DFT results

Within r2SCAN on HSE06 geometries, the (Y_{Al} + B_{Al}) complex in w-aluminum nitride (charge +1, spin 1/2, about Cs symmetry, nucleus: N with 4 Al at 1.86 to 1.89 Å, 2.92 Å from the atom with the most spin, mean of 2 alike) is found to have a quadrupolar coupling constant CQ for nitrogen-14 of -0.23 MHz and a spin-up minus spin-down electron count in the atom's Voronoi cell of 0.051 electrons.

Within r2SCAN on HSE06 geometries, the (H_{i} + Ca_{Ga}) complex in wurtzite gallium nitride [P63mc, no. 186] (charge +1, spin 1/2, about C1 symmetry, nucleus: N with 4 Ga at 1.92 to 1.96 Å, 2.92 Å from the atom with the most spin) is found to have a quadrupolar coupling constant CQ for nitrogen-14 of 0.36 MHz and a spin-up minus spin-down electron count in the atom's Voronoi cell of 0.072 electrons.

Within r2SCAN on HSE06 geometries, Mg on Hf's site next to N on O's site in HfZrO4 [Pc] (polar orthorhombic phase, Hf and Zr in alternate (001) planes, charge +2, spin 1/2, on the O site with 2 Hf and 1 Zr at a mean 2.11 Å, about C1 symmetry, nucleus: N with 2 O at 1.34 to 1.36 Å, 1 Mg at 2.30 Å and 1 Hf at 2.31 Å, part of the defect and with the most spin) is found to have a quadrupolar coupling constant CQ for nitrogen-14 of 4.71 MHz and a spin-up minus spin-down electron count in the atom's Voronoi cell of 0.580 electrons.

Within r2SCAN on HSE06 geometries, the (Zr_{Hf} + N_{O}) complex in baddeleyite-type hafnia (charge 0, spin 1/2, on the O site with 3 Hf at a mean 2.08 Å, about C1 symmetry, nucleus: N with 2 Hf at 2.10 to 2.11 Å and 1 Zr at 2.19 Å, part of the defect and with the most spin) (remark: this charge is never the stable one) is found to have a quadrupolar coupling constant CQ for nitrogen-14 of 6.50 MHz and a spin-up minus spin-down electron count in the atom's Voronoi cell of 0.825 electrons.

A vanadium atom occupying a B lattice site in c-boron nitride (charge -1, spin 3/2, about C3v symmetry, nucleus: N with 4 B at 1.53 to 1.57 Å, 4.03 Å from the atom with the most spin, mean of 3 alike) was studied in r2SCAN on HSE06 geometries, where its quadrupolar coupling constant CQ for nitrogen-14 equals -0.49 MHz and its spin-up minus spin-down electron count in the atom's Voronoi cell equals 0.009 electrons.

Al on Si's site next to N on O's site in Si2N2O [Cmc21] (charge 0, spin 1, about C1 symmetry, nucleus: N with 2 Si at 1.69 Å and 1 Al at 1.79 Å, 2.89 Å from the atom with the most spin, mean of 2 alike) was studied in DD-PBE0 on HSE06 geometries (remark: the sign means little, as η is near 1), where its quadrupolar coupling constant CQ for nitrogen-14 equals -1.35 MHz.

The Tc_{Si} defect in β-silicon nitride [P63/m, no. 176] (charge -2, spin 1/2, about C1 symmetry, nucleus: N with 2 Si at 1.64 Å and 1 Tc at 2.05 Å, 2.05 Å from the atom with the most spin) was studied in r2SCAN on HSE06 geometries (remark: the sign means little, as η is near 1), where its quadrupolar coupling constant CQ for nitrogen-14 equals -1.05 MHz.